DFT results

When a free-standing (-111) film of 6 cation layers cut from monoclinic (P21/c) Hf0.5Zr0.5O2 (Hf and Zr in alternate planes, bare, doped with 1 Zn for Hf and 1 O vacancy per 44 Å² cell, dopants in the second cation layer) is calculated with one-shot HSE06 on r²SCAN+rVV10 orbitals and geometries (remark: not checked against measurements), the solution energy, taking up wurtzite ZnO and giving off monoclinic HfO$_{2}$ is 1.704 eV per Zn.
We ran HSE06 on r²SCAN geometries on an O atom (bonded to 2 In and 1 Ga at 1.81 to 2.18 Å) in amorphous In-Ga-Zn oxide (In:Ga:Zn = 2:1:1) (defect-free, quenched sample 8) (remark: such values missed their lab check; a learned potential made the glass) and found that its nuclear quadrupole coupling constant C_Q of ¹⁷O is 4.63 MHz.
We ran optB88-vdW//rev-vdW-DF2 on *C$_{2}$H$_{4}$ → *CH$_{2}$CH + *H on the Si/Ti-terminated Ti$_{5}$Si$_{3}$(0001) facet (remark: the same calculation in rev-vdW-DF2 missed its lab check; the program warned about an electronic state) and found that its activation energy (E$_{a}$) relative to the adsorbed reactant state is 0.84 eV and its E$_{TS}$ relative to the gas-phase reactant is -1.02 eV.
When the reaction Sc(MeCp)* + H* → Sc* + MeCpH* on Sc/Si-terminated ScSi(010) (axes c < a < b) (MeCpH: 1-methylcyclopentadiene) is calculated with harmonic transition-state theory on r²SCAN+rVV10//rev-vdW-DF2 (remark: the same calculation in rev-vdW-DF2 missed its lab check on barriers; the saddle is only one stage's, and another may be higher; a lower path, on which other bonds change too, may exist; DFT didn't follow the whole path), the log10 of the forward reaction rate per site in s⁻¹ at unit coverages and 200 °C is -17.5, the log10 of the forward reaction rate per site in s⁻¹ at unit coverages and 300 °C is -12.2, the log10 of the forward reaction rate per site in s⁻¹ at unit coverages and 400 °C is -8.5 and the log10 of the reverse rate coefficient in s⁻¹ per surface site at 300 °C, for unit coverages of the reacting species is 6.6.
We ran PBEsol on r²SCAN+rVV10 geometries on WZ Al$_{0.67}$Sc$_{0.33}$N(0001) between (0001)-oriented ruthenium plates with no voltage across them (8 cation planes thick, ordered alloy with zigzag chains of the rarer cation, hcp Ru strained to fit the film, abrupt single-domain model, with 1/3 N removed for each outermost cation at its top interface, polarized away from the top interface) (remark: not checked against measurements; includes any change in the interface's reconstruction) and found that its energy change from the stoichiometric interface (relative to N2 at 0 K, uncorrected) is 1.77 eV per N removed.
When the reaction Si-O + HBr → Si-Br + H-O of one molecule with one Si-O bond in amorphous HfSiO4 (at one 1.62 Å bond picked as typical, with the attacked Si bonded to 4 O, and the leaving O to 2 Si at an angle of 138° to the bond) is calculated with rev-vdW-DF2 on r²SCAN+rVV10 geometries (remark: barely checked against measurements; a learned potential made the glass; probably about 0.2 eV too low, to judge by coupled cluster on molecules; the search is unsure in glasses with a metal), the reaction barrier measured from the free molecule and the empty glass is 2.06 eV and the barrier height from the molecule's lowest-energy configuration adjacent to the bond is 1.75 eV.
When the etch step CH3Cl(g) → CH3 (on 1 Si) + Cl (on 1 Si) (CH3Cl breaking its C-Cl bond) on bare Si(111), with adatoms and rest atoms (2×2) (1.54 nm² cell) is calculated with r²SCAN+rVV10 (remark: not checked against measurements), the E$_{a}$ from the adsorbed state is 0.40 eV, the ΔE$_{TS}$ (relative to the separated reactants) is 0.03 eV, the reverse barrier is 3.47 eV and the effective activation energy E$_{a}$,eff (largest uphill climb from any state to a later one) is 0.40 eV.
When carbon substituting for boron (C$_\text{B}$) in zinc blende BN (tetrahedral T$_{d}$ center with net charge +1) is calculated with PBEsol at r²SCAN's lattice, the ⟨d(C–N)⟩ over 4 N neighbors of the defect C is 1.505 Å.
We ran ωB97M-V/SMD//B3LYP-D4 on the fourth transition state in the aqueous oxidation of the In-P bond of In(OH)2(H2O)-PH2 (a cluster model of InP) by H2O2 (2 further explicit waters, etchant at 1 mol/L, multistep oxidation; at this point: In-O forms) and found that its In–P(leaving group) Wiberg bond index is 0.69, its charge of the central In in Knizia's intrinsic atomic orbital scheme is 1.35 e, its partial charge on the leaving phosphorus from intrinsic atomic orbital analysis is 0.87 e and its WBI(In–O, forming) is 0.09.
When the dissociation of adsorbed CH$_{3}$CH$_{2}$OH into adsorbed CH$_{3}$CH$_{2}$O and H on CH$_{2}$CHCHCH$_{2}$-precovered Ru(0001) (2.0 CH$_{2}$CHCHCH$_{2}$ per nm²) (in-plane cell area 1.02 nm²) is calculated with harmonic transition-state theory on r²SCAN+rVV10//rev-vdW-DF2 (remark: the same calculation in rev-vdW-DF2 missed its lab check on clean surfaces' barriers; any barrier to entering the layer is left out), the common logarithm of the reaction probability per surface collision from the gas phase at 300 °C, layer blocking not included is -0.7.
We ran HSE06 hybrid DFT on a complex of yttrium substituting for hafnium and the oxygen vacancy (Y$_\text{Hf}$–V$_\text{O}$) in monoclinic HfO$_{2}$ (ground-state configuration in each charge state) (remark: the supercell may bias an open shell's anisotropy; not checked against measurements) and found that its biaxial strain coefficient of the formation energy, (001) plane, tensile strain positive, charge state q = 0 is -56 meV/% and its formation energy change per unit tensile strain under [100] uniaxial stress, defect charge 0 is -31 meV/%.
We ran HSE06 on r²SCAN geometries on substitutional Si on the P site at the In-core undissociated 60° dislocation in InP (No. 216) (Burgers vector 1/2⟨110⟩, line along ⟨110⟩, glide plane (111), core structure: glide set, with a 5/7 ring and a single period, one defect per 16.7 Å of line) (remark: the same calculation in r2SCAN missed its lab check in Si; includes the potential of a charged line, which depends on the cell) and found that its defect–dislocation interaction energy, attraction counted as positive, Fermi energy 0.24 eV above the valence band edge is 0.93 eV and its defect–dislocation interaction energy, attraction counted as positive, Fermi energy 1.2 eV above the valence band edge is 0.73 eV.
When Ga solute in IrO$_{2}$ (No. 136) (rich limits from the elemental reference phases or the onset of spontaneous vacancy formation, neglecting secondary compound phases) is calculated with PBEsol on r²SCAN geometries (remark: not checked against measurements), the equilibrium activation energy for diffusion by the interstitial mechanism, relative to its most stable site (Ir-rich limit) is 5.37 eV and the equilibrium activation energy for diffusion by the interstitial mechanism, relative to its most stable site (O-rich limit) is 8.03 eV.
We ran ωB97X-D3(BJ) on the TS of the protolysis BI$_{2}$CH$_{3}$(g) + HI(g) → BI$_{3}$(g) + CH$_{4}$(g) (on the singlet surface) and found that its length of the breaking B–C bond is 1.71 Å, its B-C Mayer bond order (breaking bond) is 0.85, its length of the breaking H–I bond is 1.86 Å, its H-I Mayer bond order (breaking bond) is 0.46, its r(B–I) for the bond being formed is 2.45 Å and its B–I Mayer bond order (forming bond) is 0.68.
When a single titanium adatom at a close-packed step of V(110) is calculated with transition-state theory on RPBE with PBEsol's prefactor (remark: the same calculation in r2SCAN+rVV10 missed its lab check on barriers), the hopping rate per path for step descent at 25 °C is 3.6e-07 s⁻¹, the hopping rate per path for step descent at 100 °C is 0.0023 s⁻¹, the hopping rate per path for step descent at 250 °C is 51 s⁻¹ and the hopping rate per path for step descent at 400 °C is 13000 s⁻¹.
We ran r2SCAN meta-GGA on a near-interface Si vacancy, SiO$_{2}$ on relaxed (001) Si$_{0.5}$Ge$_{0.5}$ (depth in Si$_{0.5}$Ge$_{0.5}$ = 8.9 Å relative to interface 2, first-shell neighbours 2×Ge, 2×Si) (remark: one site in one model; not converged with the cell's size; the same calculation in HSE06 missed its lab check) and found that its effective correlation energy U for defect charge q = 0 is 0.30 eV and its effective correlation energy U for defect charge q = -1 is 0.26 eV.
When the product complex (PC) for the ligand exchange SiF$_{3}$CH$_{3}$(g) + Al(CH$_{3}$)$_{3}$(g) → SiF$_{2}$(CH$_{3}$)$_{2}$(g) + Al(CH$_{3}$)$_{2}$F(g) (singlet spin state) is calculated with ωB97X-D3(BJ), the relative entropy at 298 K and 1 bar (vs. separated reactants) is -154.4 J/(mol K), the length of the additional F-Al bond between the two reactants is 2.01 Å, the Mayer bond order for the additional inter-reactant F-Al bond is 0.33 and the sum of Hirshfeld charges on the atoms of the first reactant is -0.08 e.
When an F atom (bonded to H, and to Zr of the surface; donating an H bond to O) of intact adsorbed HF on clean monoclinic ZrO$_{2}$(-111) surface (at a coverage of 0.75/nm²) is calculated with PBEsol ΔSCF on r²SCAN+rVV10 geometries (remark: its lab check passed, but had no case like this; at best metastable, as a reacted form is lower), the F 1s BE (vs. E$_{vac}$ of the adsorbate-free surface, one-point calibration to experiment) is 690.95 eV.
We ran r²SCAN with a full core hole on an O atom (neighbours Ga at 1.80 Å (which has 4 O), Zn at 1.87 Å (4 O), Zn at 1.99 Å (3 O)) in a-In–Ga–Zn–O with cation ratio In:Ga:Zn = 1:3:2 (undefected host, quenched structure no. 8, broadening width 1 eV, energies corrected to reproduce the experimental peak in ZnO) (remark: not checked against measurements; a learned potential made the glass) and found that its O K-edge σ$_{abs}$ at peak 1 of 3 is 1.08 Mb, its cross section at the 2nd of 3 maxima in the O K-edge NEXAFS is 1.00 Mb and its photoabsorption cross-section σ at the 3rd of 3 O K-edge peaks is 0.48 Mb.
When the reaction (EtCp)* → cyclo[C(CHCH3)CHCHCHCH]* + H* on Ni/Si-terminated NiSi(010) (axes b < a < c) is calculated with harmonic transition-state theory on r²SCAN+rVV10//rev-vdW-DF2 (remark: the same calculation in rev-vdW-DF2 missed its lab check on barriers), the log10 of the forward rate coefficient in s⁻¹ at 200 °C is 7.2, the log10 of the forward rate coefficient in s⁻¹ at 300 °C is 8.3, the log10 of the forward rate coefficient in s⁻¹ at 400 °C is 9.1 and the log10 of the reverse rate coefficient in s⁻¹ per surface site at 300 °C, for unit coverages of the reacting species is 1.6.
We ran r2SCAN meta-GGA on an O atom (bonded to 2 In and 1 Ga; 3.10 Å from the defect) at interstitial H (charge -1; as a hydroxyl; nearest metals Ga at 2.5 Å, In at 2.7 Å, Ga at 2.7 Å, In at 2.9 Å and Ga at 3.1 Å) in a-In–Ga–Zn–O with cation ratio In:Ga:Zn = 3:1:1 (remark: such values missed their lab check; a learned potential made the glass; it may ionize in a larger cell; metals trap two of the electrons, and in HSE06 such forms are almost never as stable as charge +1; includes a lasting rearrangement of the glass) and found that its nuclear quadrupole coupling constant C_Q of ¹⁷O is 3.99 MHz and its electric field gradient asymmetry parameter is 0.53.
We ran transition-state theory on HSE06-D3(BJ)//r²SCAN+rVV10 on the reaction GeH4(g) + H* → GeH3* + H2(g) (exchange with a surface group; the molecule's H atom bonds to the surface group's H atom, and the rest of the molecule stays on the surface) at a surface N adatom on AlN(0001)-(2×2):H with N adatoms (A = 1.00 nm² per surface cell) (remark: not checked against measurements) and found that its log10 r (r in s⁻¹ per free site), from the gas phase at 1 Torr and 1100 °C is -6.0, its log10 r (r in s⁻¹ per free site), from the gas phase at 1 Torr and 1350 °C is -4.5 and its log10 r (r in s⁻¹ per free site), from the gas phase at 1 Torr and 1600 °C is -3.4.
When a complex of silicon substituting for aluminum and zirconium substituting for aluminum (Si$_\text{Al}$–Zr$_\text{Al}$) in sapphire (Al$_{2}$O$_{3}$) (charge 0, atom: O with 1 Si at 1.72 Å and 3 Al at 1.89 to 2.13 Å, 1.7 Å from the defect) is calculated with HSE06 ΔSCF on r²SCAN geometries (remark: such values missed their lab check), the O 1s BE shift vs. pristine crystal is 0.62 eV.
When Ir(acac)(CO)$_{2}$* = Ir(acac)(CO)* + CO* on Zn-covered Ir(111), 15.5 Zn per nm² (1.61 nm² cell, acac: acetylacetonate) is calculated with optB88-vdW//rev-vdW-DF2 (remark: the same calculation in rev-vdW-DF2 missed its lab check on clean surfaces' barriers; it binds differently on the clean surface), the ΔE$_{TS}$ relative to the clean surface (gas-phase reference for both) is 2.67 eV.